[PBEsol] gallium monosulfide (GaS), nanosheet: mean in-plane Young's modulus of the sheet = 82.92 N/m
[PBEsol] platinic oxide (PtO2), nanosheet: mean in-plane Young's modulus of the sheet = 137.8 N/m
[PBEsol] AlBAs2, nanosheet: mean in-plane Young's modulus of the sheet = 72.60 N/m
[PBE] cadmium diiodide (CdI2), nanosheet: mean in-plane Young's modulus of the sheet = 24.26 N/m
[PBE] Bi2SeTe2, nanosheet: mean in-plane Young's modulus of the sheet = 59.69 N/m
[PBE] WTe2, sheet: mean in-plane Young's modulus of the sheet = 86.02 N/m
[AM05] anhydrous magnesium chloride (MgCl2), nanosheet: mean in-plane Young's modulus of the sheet = 35.92 N/m
[MACE-MPA-0 (machine-learned potential)] hafnium(IV) telluride (HfTe2), nanosheet: mean in-plane Young's modulus of the sheet = 46.62 N/m
[PBE] ordered VSe1.5Te0.5, nanosheet: mean in-plane Young's modulus of the sheet = 69.24 N/m, largest spin moment on one atom = 1.026 μB
[PBEsol] MoSSe, nanosheet: mean in-plane Young's modulus of the sheet = 123.0 N/m
[PBE] copper indium selenide (CuInSe2), nanosheet: mean in-plane Young's modulus of the sheet = 19.19 N/m
[PBEsol] ordered Hf0.5Ti0.5Se0.5S0.5Te, nanosheet: mean in-plane Young's modulus of the sheet = 47.71 N/m